Formula, Space group, System, Theory, Remark, Result
a-In–Ga–Zn–O with cation ratio In:Ga:Zn = 2:2:1, -, "O atom (bonded to 1 In and 2 Ga; to 2 In and 2 Ga without the defect; 2.91 Å from the defect) at interstitial H (charge +1; as a hydroxyl; nearest metals Ga at 2.5 Å, Ga at 2.5 Å, In at 2.6 Å, Ga at 2.7 Å and In at 3.1 Å)", r2SCAN meta-GGA, such values missed their lab check; a learned potential made the glass, quadrupole coupling C_Q of ¹⁷O 5.10 MHz; field-gradient asymmetry η 0.88
non-crystalline SiCN hydrogenated to 39 at.% H (cell formula Si36N22C28H54), -, "reaction Si-N + HCl → Si-Cl + H-N of one molecule with one Si-N bond, at one 1.77 Å bond picked as typical, with the attacked Si bonded to 3 N and 1 C, and the leaving N to 3 Si at angles of 118° and 122° to the bond, at the transition state", r²SCAN+rVV10, the glass is a bond-switching model; the highest of 2 saddles, distance from the attacked Si to the leaving N 2.19 Å; distance from the attacked Si to the molecule's Cl 2.52 Å; distance from the molecule's Cl to the transferred H 3.29 Å; distance from the leaving N to the transferred H 1.03 Å
wet-etch step in which aqueous Cl⁻ breaks the Ga-N bond of the GaN cluster model Ga(OH)2(H2O)-NHGa(OH)2(H2O), -, "3 further explicit waters, etchant at 1 mol/L, a path on which the metal first binds the new group", LC-ωPBE-D3(BJ)/SMD//B3LYP-D4, "this method missed its lab check; the metal has fewer neighbors than in many solids, so may react far more easily than its film; the metal may hold too few waters; ωB97M-V's barriers on metals are below measured ones; forms with a further bridge, which can be much lower, were left out", "Gibbs energy barrier at 25 °C (largest rise from the reactants or any minimum reached first) 57.6 kJ/mol; log10 of the Eyring rate per bond in s⁻¹ (25 °C, 1 mol/L of etchant) 2.7"
reaction Ir(cod)(Cp)* + O* → Ir(cod)* + cyclo[CH(O)CHCHCHCH]* on Ir(111), -, "cod: 1,5-cyclooctadiene", harmonic transition-state theory on r²SCAN+rVV10//rev-vdW-DF2, "the same calculation in rev-vdW-DF2 missed its lab check on barriers; the path may rise further; only an estimate, as no saddle converged", "log10 of the forward rate constant in s⁻¹ (200 °C, per site at unit coverages) 2.4; log10 of the forward rate constant in s⁻¹ (300 °C, per site at unit coverages) 4.3; log10 of the forward rate constant in s⁻¹ (400 °C, per site at unit coverages) 5.7; log10 of the backward rate constant in s⁻¹ (300 °C, per site at unit coverages) -17.8"
gas-phase dissociative electron attachment e⁻ + GeCl2(PMe3) → GeCl(PMe3) + Cl⁻, -, -, ωB97M-V//ωB97X-D3(BJ), not checked against measurements, thermochemical threshold energy at 0 K 0.43 eV
NiAl, No. 221, "under a constant hydrostatic pressure of 8 GPa, in tension along [100], other stresses relaxed, stress and strain counted from the hydrostatic state", RPBE, past the first instability in r2SCAN, true tensile stress (at 55% tensile strain) 43.9 GPa; true tensile stress (at 57.5% tensile strain) 44.5 GPa; true tensile stress (at 60% tensile strain) 44.7 GPa; true tensile stress (at 62.5% tensile strain) 44.7 GPa; true tensile stress (at 65% tensile strain) 44.4 GPa; true tensile stress (at 67.5% tensile strain) 43.8 GPa
β-Ga2O3 (C2/m) with F on 1.67% of the O sites (9.5×10²⁰ cm⁻³), -, "periodic array of neutral dopants, site beside 3 Ga (1 of them tetrahedral), at the undoped r2SCAN lattice, site symmetry m, no spin-orbit coupling", HSE06 on r²SCAN geometries, "not checked against measurements; another form is close in energy, and other methods may prefer it", Fermi level above the conduction band edge (undoped host with as many electrons in jellium) 1.071 eV
(101) face of alpha-cristobalite SiO2 carrying 4.9 hydroxyls per square nanometre as single silanols, -, "F atom (bonded to Sn; one of 2 alike) of intact adsorbed SnF4, coverage 0.61 per nm²", r²SCAN+rVV10, -, bond length F-Sn 1.91 Å; height above the adsorbate-free surface's top heavy atom 2.7 Å
amorphous InGaZnO4, -, "O atom (bonded to 1 In, 1 Ga and 1 Zn; 3.54 Å from the defect) at interstitial H (charge +1; as a hydroxyl; nearest metals Ga at 2.5 Å, Zn at 2.5 Å, Zn at 2.7 Å, Ga at 2.8 Å and Ga at 3.0 Å)", LAK on r²SCAN geometries, such values missed their lab check; a learned potential made the glass; includes a lasting rearrangement of the glass, quadrupole coupling C_Q of ¹⁷O 5.19 MHz
adsorbate layer of OH on Si-terminated C54-type TiSi2(111), -, 1.36 nm² cell, rev-vdW-DF2, the surface itself rearranges; lies above a mixture of thinner and denser layers in rev-vdW-DF2, work function (2.2 per nm²) 4.50 eV; mean Bader charge per adsorbate (2.2 per nm²) -0.81 e; work function (4.4 per nm²) 4.07 eV; mean Bader charge per adsorbate (4.4 per nm²) -0.82 e
Ni on the Si site at the (011) twin boundary in MnP-type NiSi, -, 1.51 solute atoms per nm², RPBE, not checked against measurements; the solute's site lies off the boundary plane, segregation energy from the same sort of site in bulk NiSi (negative if bound) (most stable site) 0.09 eV
monoclinic Ga2O3, -, "O-site C (C_O), on the O site with 3 Ga neighbours at a mean 1.87 Å, net spin 0 μB at charge +2 and 1 μB at charge +1, in a metastable form at charge +2", HISS, one charge is never the lowest (negative U), mass-weighted displacement ΔQ between the charge states (+2/+1) 3.30 amu^½ Å; largest displacement of an atom between the charge states (+2/+1) 0.24 Å